Computed values

Q: What does PBEsol give for hexagonal V2TiTa3N6 (space group P-6)?
A: The formation energy is -1.3 eV/atom.